Simulation summary

Crystal	Symmetry	Case	Functional	Remark	Result
gas-phase reaction cyclo[CHCHCHCHCHCHCHCH] → cyclo[CCHCHCCHCHCHCH] + H2	-	-	transition-state theory on r2SCAN-D4//PBE0-D3(BJ) with Lindemann falloff	the same calculation in ωB97M-V missed its lab check on main-group rates	log10 of the rate coefficient in s⁻¹ at 300 °C with N2 as bath gas at 100 Pa -26.3
amorphous SiO2 with 4.1 OH per nm²	-	reaction CoCp(CO)2 → Co(C5H5)(CO)* + CO (CoCp(CO)2 = dicarbonyl(cyclopentadienyl)cobalt), 1.45 nm² cell, gas at 10 Pa	transition-state theory on ωB97M-V//r2SCAN+rVV10	r2SCAN+rVV10 missed its lab check on sticking probabilities; one patch of a glass that a learned potential made; the slab has a lower form; with estimated vibrations	log10 of the site-normalised net rate (s⁻¹) at 150 °C, parallel reactions not considered -11.6; log10 of the site-normalised net rate (s⁻¹) at 250 °C, parallel reactions not considered -9.4; log10 of the site-normalised net rate (s⁻¹) at 350 °C, parallel reactions not considered -7.9; log10 of the site-normalised net rate (s⁻¹) at 450 °C, parallel reactions not considered -6.8
amorphous 3:1:1 indium-gallium-zinc oxide	-	O atom (bonded to 2 In and 1 Ga at 1.83 to 2.12 Å), quenched structure 3, no defects	HSE06 on r2SCAN geometries	such values missed their lab check; a learned potential made the glass	¹⁷O QCC (C_Q) 4.75 MHz
Sn vacancy (V_Sn) in an unsupported 1T-SnSe2 monolayer	-	-	rev-vdW-DF2	the same atoms are lower as another defect; depends on the cell's size; not checked against measurements	formation energy in the 0 charge state from α-Sn 3.05 eV; E^f(q = 0) at the Sn-rich limit 3.05 eV; E^f(q = 0) at the Se-rich limit 2.24 eV
antimony–osmium neutral-atom pair in isolation	-	head-on impact, CM-frame energies, lowest electronic state obtained	scalar-relativistic Hartree-Fock	not checked against measurements; lacks spin-orbit coupling, which matters here	distance of closest approach at 3 eV 2.053 Å; distance of closest approach at 10 eV 1.815 Å; distance of closest approach at 30 eV 1.568 Å; distance of closest approach at 100 eV 1.271 Å; distance of closest approach at 300 eV 1.008 Å
the aqueous cleavage of the B-N bond of B(OH)2-NHSiH3 (a cluster model of SiBN) by water	-	3 further explicit waters, in pure water, associative path	LC-ωPBE-D3(BJ)/SMD//B3LYP-D4	this method missed its lab check	ΔG‡(25 °C, largest rise from reactants or any earlier minimum) 76.7 kJ mol⁻¹; decadic logarithm of the Eyring–Polanyi rate per bond in s⁻¹ at 25 °C in neat water -0.6
electron-impact ion-pair formation from gas-phase NHBr2 giving NHBr⁺ and Br⁻	-	-	CCSD(T)//ωB97X-D3(BJ)	not checked against measurements; a ground state's spin is unsure	thermochemical threshold at 0 K 8.57 eV
4H-SiC	P63mc	interstitial Ag, net spin 0 μB at charge +1 and 1 μB at charge 0	DFT-HSE06	one charge is never the lowest (negative U); such values missed their lab check	structural relaxation energy of the q = +1 state from the atomic positions of the q = 0 state 0.90 eV